Simulation summary

## aqueous-phase scission of the germanium–silicon bond in Ge(OH)F2-SiH3 (a molecular model for SiGe) by the HF2⁻ ion, with 3 extra explicit water molecules and 1 M etchant, via an associative route
PBE0-D3(BJ)/SMD//B3LYP-D4 results
remark: this method missed its lab check; in ωB97M-V/SMD it lies below a neighboring minimum, so is no barrier from that side
ΔG(separated reactants → TS2) for Ge–F bond formation with transfer of H at 25 °C: 44.8 kJ/mol

## magnesium monoxide, hafnium replacing magnesium (Hf_Mg), defect charge +1, spin magnetic moment 1 μB
HSE results
Hf self-force constant along the softest principal axis: 24.1 eV/Å²
on-site IFC of Hf (intermediate axis): 25.8 eV/Å²
Hf self-force constant along the stiffest principal axis: 25.8 eV/Å²

## beta-gallium sesquioxide, nitrogen–hydrogen defect pair (N_O–H_i), on O bonded to 3 Ga at 1.91 Å on average, magnetization 1 μB per cell at charge +3 and 0 μB per cell at charge +2, not the lowest-energy form at charge +2
HSE results
remark: the pair isn't bound at some charges; the host also self-traps holes; such barriers missed their lab check, and real ones can be far lower
classical hole capture barrier at charge +2 from the configuration coordinate diagram: 0.00 eV
Marcus-theory energy barrier to hole capture, initial charge +2: 0.01 eV

## gaseous TeCl(OSiMe3), name: chloro(trimethylsiloxo)tellurium
ωB97M-V//ωB97X-D3(BJ) results
remark: not checked against measurements
IP_vert: 8.29 eV
adiabatic ionization energy (AIE): 7.96 eV
vertical first electron affinity: 0.43 eV
electron affinity E(optimized neutral) − E(optimized anion): 2.16 eV
anion vertical detachment energy: 3.56 eV

## pristine (001) facet of monoclinic-phase HfO2, ordered monolayer of the thiol C11H25NS (R-SH → RS* + H*, R = 11-aminoundecyl, H* on a surface anion)
optB88-vdW on rev-vdW-DF2 geometries results
remark: this kind of calculation missed its lab check
packing density with the lower energy per molecule (2.53 vs. 3.79): 3.79 molecules/nm²

## m-zirconium(IV) oxide, chlorine–lanthanum defect pair (Cl_O–La_Zr), most stable configuration of each charge state
HSE results
remark: not checked against measurements
trace of the relaxation volume tensor for q = +2, EF at the VBM: 20.1 Å³
defect relaxation volume in charge state +2 at EF = E_CBM: 18.9 Å³
dΔE_f/dε for (001) in-plane biaxial strain (positive in tension), q = +2, εF = 0 at the VBM: -284 meV/%
dE_f/dε (uniaxial stress ∥ [100], tensile ε > 0, q = +2, EF = E_VBM): -97 meV/%

## reaction SiH3CH3* → CH3* + SiH3* on Si-terminated tetragonal MoSi2(112) precovered with 6.5 CH3 per nm², 1.24 nm² surface supercell
rev-vdW-DF2 results
remark: the layer has a lower arrangement that the search missed; the barrier may be far too high, as the path may not begin at the reactant's lowest pose; the surface itself rearranges; counts from the reactant's rearranged layer; the top may be too high, as its layer is in a higher form than the reactant's; may include a further rebuilding of the surface
length of the breaking C-Si bond in the transition state: 2.24 Å
magnitude of the imaginary frequency at the transition state in the rigid-slab approximation: 235 cm^-1
net QTAIM charge on the adsorbate in the transition state: -0.20 e
ZPE correction to the forward barrier: -0.02 eV

## LaAlO3 in non-crystalline form, one Ne atom, at one cell's bottleneck, in a ring of 2 Al, 2 La and 4 O atoms, centred 1.35 Å from the nearest atom of the undisturbed glass, closest contact Ne to O 2.32 Å, at the transition state
r2SCAN+rVV10 results
remark: a learned potential made the glass; bonds of the glass change; the top is approximate, as no saddle converged
highest harmonic frequency of the guest (host atoms fixed): 380 cm^-1
2nd highest harmonic vibrational wavenumber of the guest in the rigid glass: 240 cm^-1

## one C atom on free-standing graphene with a single C vacancy
rev-vdW-DF2 on r2SCAN+rVV10 geometries results
remark: barely checked against measurements
relative stability vs an adatom on the pristine sheet at the deepest site (negative = more stable): -14.14 eV

## the aqueous cleavage of the Si-Si bond of Si(SiH3)F2-SiH3 (a cluster model of silicon) by OH⁻, 1 further explicit water, etchant at 1 mol/L, associative path
DLPNO-CCSD(T)/CBS//B3LYP-D4 plus ωB97M-V/SMD solvation results
remark: this method missed its lab check; with so few waters the barrier may be far off
Gibbs free energy barrier at 25 °C (largest rise from the reactants or any preceding minimum): 36.6 kJ/mol
per-bond log10 TST rate (rate in s⁻¹) for 1 M etchant at T = 25 °C: 6.4

## diffusion of the pair of substitutional As and a vacancy on Si sites along the (103)[010] symmetric tilt grain boundary in C11b WSi2
r²SCAN results
remark: not checked against measurements
segregation energy relative to the same defect in bulk WSi2 (negative = favourable): -1.23 eV

## amorphous InGaZnO_x (In/Ga/Zn molar ratio 10/1/1), O atom (bonded to 4 In; 2.50 Å from the defect) at interstitial H (charge -1; as H on metal; nearest metals Zn at 1.8 Å, In at 1.9 Å, In at 2.9 Å, In at 3.3 Å and In at 3.4 Å)
LAK on r2SCAN geometries results
remark: such values missed their lab check; a learned potential made the glass; the structure isn't a minimum in HSE06; usually not the lowest form at this charge; the sign means little, as η is near 1
C_Q (e²qQ/h) of ¹⁷O: 1.92 MHz

## indium monophosphide, carbon replacing indium (C_In), 1E20 defects/cm3 of charge -1, C relaxes away from the ideal site, phonon scattering by carriers not included
HSE06 (partly with r2SCAN force constants) + T-matrix and Boltzmann transport results
remark: the same calculation in r2SCAN missed its lab check on dopants that give free carriers; rough, as its electronic state depends on the k-points
lattice thermal conductivity κL at room temperature in the mass-only approximation for defect scattering: 36.9 W/m·K

## one Cl atom on free-standing graphene with an N-substituted divacancy (4 rim atoms replaced)
r2SCAN+rVV10 results
remark: r2SCAN+rVV10 missed the one such barrier measured
energy of the membrane-crossing transition state relative to the separated atom and sheet: 2.26 eV
energy of the penetration transition state referenced to ½ Cl2: 3.55 eV
saddle-point energy for passage through the sheet, relative to the pristine-sheet adatom: 3.15 eV

## Ti migration in bulk Ru
RPBE+D4 results
remark: the same calculation in r2SCAN missed its lab check
substitutional Ti energy relative to the most stable Ti site there: 0.00 eV
energy of the Ti_Ru–V_Ru pair relative to the most stable Ti state there: 3.20 eV

## SiH3 adsorbed on Si-terminated NiSi2(111) precovered with 15.6 Ni per nm², 1.15 nm² surface supercell
optB88-vdW//rev-vdW-DF2 results
remark: the same calculation in rev-vdW-DF2 missed its lab check on clean surfaces
formation energy referenced to gas-phase SiH4 and H2: -1.47 eV
change in adsorbate binding energy from the clean surface (positive = weakened, negative = strengthened): -0.80 eV